DFT results

## Mo1 N2 V1 (P6₃/mmc), (0001)-plane biaxial strain: +1.6%
MACE-MPA-0 (machine-learned potential) results
energy relative to the unstrained cell: 9.577 meV/atom
mean in-plane stress, positive in tension: 9.834 GPa

## Bi1 K2 O6 Ta1 (P4/mmm)
GGA-PBE results
formation energy: -1.83 eV/atom

## Al1 As6 B5 (P6̄m2)
PBE+D3(BJ) results
hole mass (harmonic mean over directions): 0.488 m_e

## θ-Al2O3 (C2/m), +0.8% biaxial strain in the (001) plane
GGA-PBE results
hole mass (harmonic mean over directions): 4.103 m_e
energy relative to the unstrained cell: 1.470 meV/atom
mean in-plane stress, positive in tension: 3.062 GPa